First-principles data

r2SCAN predicts that SrP4O11 (space group P1) has a net magnetization of 0.0 μ_B/atom.
PBE predicts that F1 Mn1 (space group Pnma) has a net magnetization of 0.0 μ_B/atom.